{"compound": "Mg3Ni5O8", "space_group": "R-3m", "system": "Cu substituting for Ni (site 1 of 3), 1 in 10", "method": "r2SCAN+rVV10", "remark": "not the ground state; doubtful: it includes the strain energy of another functional's geometry", "substitution energy E_sub [eV]": 0.87}
{"compound": "HfTi2Sb", "system": "(001) surface slab, approximately 8 Å thick, indexed in the ordered unit cell, with Nb on the outermost Ti sites", "method": "HISS", "work function Φ [eV]": 4.29}
{"compound": "Ti2AlN", "space_group": "P63/mmc, No. 194", "method": "r²SCAN", "ΔHf [eV/atom]": -1.30}
{"compound": "Mo5Cr4", "space_group": "I4/mmm, No. 139", "method": "r2SCAN-L", "D(E) averaged from about 0.4 eV below to about 0.4 eV above EF [states/eV per atom]": 0.793}
{"compound": "CsHSe", "system": "(100) film, about 10 Å thick (on the ordered crystal's own axes), with Rb for the outermost Cs", "method": "HISS+SOC", "calculated electronic band gap [eV]": 3.81}
{"compound": "MAX-phase Ti2GaC", "system": "vanadium replacing Ti, 1 of 16 replaced", "method": "HSE06", "D(E) averaged from about 0.4 eV below to about 0.4 eV above EF [states/eV per atom]": 0.263}
{"compound": "RbLiCl2 (100) surface", "space_group": "P4/nmm, No. 129", "system": "d_slab = 7.1 Å", "method": "r²SCAN", "surface formation energy [J/m^2]": 0.23}
{"compound": "Ag2CuSiS4", "space_group": "I-4, No. 82", "system": "In_Si defect, 1 of 4 replaced", "method": "BEEF-vdW", "D(E) averaged from about 0.4 eV below to about 0.4 eV above EF [states/eV per atom]": 0.642}
{"compound": "Ta3In", "space_group": "Pm-3n, No. 223", "method": "PBEsol", "D(E) averaged from about 0.4 eV below to about 0.4 eV above EF [states/eV per atom]": 1.222}
{"compound": "MgAl2Te4", "space_group": "C2, No. 5", "method": "HSE06", "volume [Å^3/atom]": 32.7}
{"compound": "La2GaTe (001) surface", "space_group": "Cmcm, No. 63", "system": "d_slab = 4.4 Å", "method": "r²SCAN", "D(E) averaged from about 0.2 eV below to about 0.2 eV above EF [states/eV per atom]": 0.578}
{"compound": "Cd2Mg3ZnS6", "space_group": "Pm, No. 6", "method": "B3PW91", "calculated electronic band gap [eV]": 3.50}
{"compound": "Al4SiN2S", "space_group": "Fmm2, No. 42", "method": "PBEsol", "D(E) averaged from about 0.4 eV below to about 0.4 eV above EF [states/eV per atom]": 0.232}
{"compound": "Hf4RhPd", "space_group": "Cmmm", "system": "(100) surface, 9.2 Å film", "method": "r2SCAN+SOC", "D(E) averaged from about 0.2 eV below to about 0.2 eV above EF [states/eV per atom]": 0.712}
{"compound": "Pd5AuCu2", "space_group": "I4/mmm", "method": "PBEsol", "D(E) averaged from about 0.4 eV below to about 0.4 eV above EF [states/eV per atom]": 0.891}
{"compound": "Sr6PtBi2 (10-10) surface", "space_group": "P-62m, No. 189", "system": "d_slab = 7.6 Å", "method": "r2SCAN+SOC", "D(E) averaged from about 0.2 eV below to about 0.2 eV above EF [states/eV per atom]": 0.638}
{"compound": "In3N2As", "space_group": "P3m1, No. 156", "system": "C_N defect (site 1 of 2), 1 of 8 replaced", "method": "HSE06", "D(E) averaged from about 0.4 eV below to about 0.4 eV above EF [states/eV per atom]": 0.089}
{"compound": "NbVO5", "space_group": "Pmn21, No. 31", "system": "Mo_Nb defect, 12.5% Mo substitution", "method": "PBEsol+DMFT", "largest local d moment surviving at long times in the paramagnet [Bohr magnetons]": 0.976, "largest instantaneous d-electron local moment [Bohr magnetons]": 1.647}
{"compound": "RhGaSb", "space_group": "F-43m", "method": "revTPSS", "D(E) averaged from about 0.4 eV below to about 0.4 eV above EF [states/eV per atom]": 0.395}
{"compound": "Mg3RhCu2", "space_group": "P4/mmm, No. 123", "method": "HSE06", "D(E) averaged from about 0.2 eV below to about 0.2 eV above EF [states/eV per atom]": 0.271}
{"compound": "Pt3S2Se2Te2", "space_group": "P3m1, No. 156", "method": "r2SCAN+D3(BJ)", "D(E) averaged from about 0.4 eV below to about 0.4 eV above EF [states/eV per atom]": 0.306}
{"compound": "LaPTe (010) surface", "space_group": "Pnma, No. 62", "system": "d_slab = 10.1 Å", "method": "r²SCAN", "mean distance to the closest neighbouring atom [angstrom]": 2.770, "film thickness t from the outermost nuclear positions [angstrom]": 8.928, "shortest interatomic contact [angstrom]": 2.166}
{"compound": "Fe3GaSn2", "space_group": "P6/mmm, No. 191", "system": "V_Sn^0 defect, 36-atom supercell, referenced to the pure elements", "method": "r2SCAN+rVV10", "remark": "doubtful: it includes the strain energy of another functional's geometry", "energy of formation [eV]": 2.21}
{"compound": "Ba2AgIn3Sn4", "space_group": "P-4m2", "system": "neutral Ag-on-In antisite (5-fold site), 30-atom cell", "method": "r2SCAN+SOC", "D(E) averaged from about 0.4 eV below to about 0.4 eV above EF [states/eV per atom]": 0.328}